DFT results

AsPtSr (I4₁md, no. 109), Y_Sr defect, 1 in 10
functional: HISS
mean density of states in a window of roughly ±0.4 eV centred on EF: 0.289 states/eV per atom

ordered Sn₀.₁₂₅Ge₀.₇₅Si₀.₁₂₅ (Cm, no. 8), neutral Va_Si defect, 32-atom cell, from the pure elements
functional: DFT (PBEsol)
defect formation enthalpy ΔHf: 1.31 eV

Ga2Al3As2Sb3 (R3m)
functional: PET-OMAD-S+D3(BJ) (machine-learned potential)
lowest zone-centre optic mode frequency (negative when imaginary): 33.65 cm-1

ordered Mg₁.₅Cd₀.₅Cu₃Ga (P3m1, no. 156)
functional: SevenNet-l3i5 (machine-learned potential)
E_f: -0.19 eV atom⁻¹